crystal, case, theory, computed smallest valence-to-conduction band gap at the same k-point [eV]
hexagonal actinium sesquioxide, under an applied pressure of 8 GPa, TM, 3.705